CuAsTe (space group Pnma), (010) surface / PBEsol / surface energy: 0.43 J/m²
Ag2TaNbO6 (space group P4/mmm), (210) surface / r2SCAN / surface energy: 1.05 J/m²
Heusler GaTaRu2 (space group Fm-3m), (331) face / r²SCAN+rVV10 / surface energy: 3.33 J/m²
RuSr3NaO6 (space group R-3c), (10-11) face / r2SCAN (remark: may be polar) / surface energy: 1.24 J/m²
MgHg2Se3 (space group Imm2), (130) surface / r²SCAN+rVV10 / surface energy: 0.40 J/m²
rock-salt ZrB (space group Fm-3m), (311) face / r2SCAN / surface energy: 1.42 J/m²
ordered Hf0.75Zr0.25N (space group R-3m), (01-18) face / r2SCAN / surface energy: 1.63 J/m²
Bi2K3 (space group C2/c), (110) face / r²SCAN+rVV10 / surface energy: 0.30 J/m²